{"compound": "ferroelectric LiNbO3", "space_group": "R3c", "system": "Ru on Nb's site", "method": "G0W0 from r²SCAN + r²SCAN relaxation energies", "remark": "less sure for a partly filled d or f shell; a charge may not be stable; the host's gap is unsure; not converged with the cell's size; not checked against measurements", "E(3+/2+) - E_VBM [eV]": 1.10}
{"compound": "Ta_W with an adjacent S vacancy in freestanding single-layer 2H-WS2", "method": "dielectric-dependent range-separated hybrid r²SCAN", "remark": "such values missed their lab check", "E(0/-) - E_VBM [eV]": 0.97, "E_CBM - E(0/-) [eV]": 1.96, "position of the 0/-1 defect transition level relative to E_vac [eV]": -5.46}
{"compound": "α-silicon nitride", "space_group": "P31c", "system": "Pt_{i} center", "method": "G0W0 from r²SCAN + r²SCAN relaxation energies", "remark": "a lower state may be missing; spin-orbit coupling matters here, and is left out; less sure for a partly filled d or f shell; a charge may not be stable; the host's gap may be too narrow; not converged with the cell's size; not checked against measurements", "E(0/-) - E_VBM [eV]": 4.76, "E(-/2-) - E_VBM [eV]": 4.82}
{"compound": "m-hafnium oxide", "system": "Ag_{i} center", "method": "r²SCAN with HSE06 band edges", "remark": "a lower state may be missing; less sure for a partly filled d or f shell; the carriers may be the host's own; the host's gap may be too narrow", "E(2+/+) - E_VBM [eV]": 1.61, "E_CBM - E(2+/+) [eV]": 4.08, "E(+/-) - E_VBM [eV]": 4.65, "E_CBM - E(+/-) [eV]": 1.04}
{"compound": "an adatom of Ag on free-standing monolayer 2H-WSe2", "method": "rev-vdW-DF2", "remark": "such values missed their lab check", "E(+/0) - E_VBM [eV]": 0.33, "E_CBM - E(+/0) [eV]": 1.27, "position of the +1/0 defect transition level relative to E_vac [eV]": -4.98, "E(0/-) - E_VBM [eV]": 1.56, "E_CBM - E(0/-) [eV]": 0.04, "position of the 0/-1 defect transition level relative to E_vac [eV]": -3.75}
{"compound": "α-quartz silica", "system": "As_{Si} center", "method": "r²SCAN with HSE06 band edges", "remark": "a charge may not be stable; the host's gap may be too narrow; this method missed its lab check", "E(+/0) - E_VBM [eV]": 4.24, "E_CBM - E(+/0) [eV]": 3.56, "E(0/-) - E_VBM [eV]": 4.39, "E_CBM - E(0/-) [eV]": 3.40}
{"compound": "Zn_Sn defect in a free-standing 1T-SnS2 monolayer", "method": "rev-vdW-DF2", "remark": "such values missed their lab check", "E(0/2-) - E_VBM [eV]": 1.49, "E_CBM - E(0/2-) [eV]": 0.00, "position of the 0/-2 defect transition level relative to E_vac [eV]": -5.46}
{"compound": "4H-silicon carbide", "system": "(O_{i}–O_{i}) defect complex, in its lowest form at each charge", "method": "DFT-HSE06", "remark": "not checked against measurements", "E(0/2-) - E_VBM [eV]": 2.38, "pressure derivative of the (0/-2) level position above the valence-band maximum [meV/GPa]": 3, "pressure coefficient of the (0/-2) transition level relative to the conduction band, as depth below the CBM [meV/GPa]": -1}